| Compound | Symmetry | Method | Result | expt. |
|---|---|---|---|---|
| LiBaBi | P63/mmc | r²SCAN | density 5.81 g/cm³; cohesive energy per atom 3.00 eV/atom | - |
| Mo3Se2I2 | R3, No. 146 | r²SCAN | density 6.56 g/cm³; formation energy ΔEcp relative to the most competing phases 44 meV/atom; cohesive energy per atom 3.97 eV/atom | - |
| Ge2Sb2Te4Se | P3m1, No. 156 | r²SCAN+D4 | density 6.25 g/cm³; formation energy ΔEcp relative to the most competing phases 36 meV/atom | - |
| Ta5WC3 | P31m | PBE | density 15.13 g/cm³; formation energy ΔEcp relative to the most competing phases 32 meV/atom; cohesive energy per atom 8.59 eV/atom; N(EF) 0.36 per eV per atom | - |
| Li3Co4Cr3O10 | C2, No. 5 | r²SCAN+U | density 5.26 g/cm³; formation energy ΔEcp relative to the most competing phases 35 meV/atom | - |
| Li5Tc3O13 | P21 | r²SCAN | density 2.95 g/cm³; formation energy ΔEcp relative to the most competing phases 70 meV/atom; cohesive energy per atom 4.81 eV/atom | - |
| wurtzite MnTe | P6_3mc, No. 186 | r²SCAN+rVV10 | density 4.90 g/cm³; formation energy ΔEcp relative to the most competing phases 34 meV/atom; cohesive energy per atom 3.52 eV/atom | MnTe (P63/mmc): cohesive energy = 585 kJ/mol (heats of formation); MnTe (α, NiAs type, P63/mmc): density = 6.08 g/cm³ (293 K, X-ray unit cell volume) |
| Cu2NbPN4 | Pc, No. 7 | r²SCAN+rVV10 | density 5.83 g/cm³; formation energy ΔEcp relative to the most competing phases 74 meV/atom; cohesive energy per atom 5.19 eV/atom | - |
| Fe3O2F5 | C2, No. 5 | r²SCAN+U | density 4.31 g/cm³ | - |
| KFeO2 | Ima2, No. 46 | r²SCAN | density 3.33 g/cm³; cohesive energy per atom 4.58 eV/atom | - |
| Rb2LiDyBr6 | Fm-3m, No. 225 | PBE | density 3.99 g/cm³; formation energy ΔEcp relative to the most competing phases 5 meV/atom | - |
| KLi5S3 | C2/m, No. 12 | PBE | density 1.62 g/cm³; cohesive energy per atom 3.26 eV/atom | - |
| V2TcO6Cl2 | P-3m1, No. 164 | r²SCAN+rVV10 | density 3.42 g/cm³; cohesive energy per atom 5.35 eV/atom | - |
| W4B2P3 | Pmm2, No. 25 | PBE | density 12.31 g/cm³; formation energy ΔEcp relative to the most competing phases 213 meV/atom; cohesive energy per atom 6.47 eV/atom; N(EF) 0.43 per eV per atom | - |
| SnClF | R-3, No. 148 | r²SCAN+rVV10 | density 4.17 g/cm³; cohesive energy per atom 3.66 eV/atom | - |
| Lu2O3 | P-4m2 | r²SCAN | density 9.03 g/cm³; cohesive energy per atom 6.98 eV/atom | Lu2O3 (Ia-3): density = 9.41 g/cm³ |